At the HSE06@PBE level, LiOH [P4/nmm] (-2% biaxial strain in the (001) plane) shows a theoretical min. direct gap of 6.336 eV.